crystal  system  method  remark  net Bader charge of the O atom [e]
O on N's site in a stack of monoclinic ZrO2(010) between TiN(001) electrodes  interface 1, first electrode layer from the oxide, 5 titanium neighbours, N = 9.2×10¹³ cm⁻²  PBEsol  one site in one model  -1.34
O on N's site in a stack of monoclinic HfO2(010) between TiN(001) electrodes  4.2 Å inside the electrode from interface 2, at a site bonded to 6 Ti, 9.4×10¹³ per cm²  HSE06  one site in one model  -1.49
interstitial O in a stack of orthorhombic Hf0.5Zr0.5O2 between TiN(111) electrodes with 5.6 more O per nm²  N = 6.3×10¹³ cm⁻², inside the electrode at 2.6 Å from interface 1  HSE06  one site in one model; run without spin  -1.24
O interstitial in a metal–insulator–metal stack of amorphous HfO2 with Ru(0001) electrodes  N = 10.5×10¹³ cm⁻², inside the electrode at 3.5 Å from interface 1  LAK  one site in one model  -1.02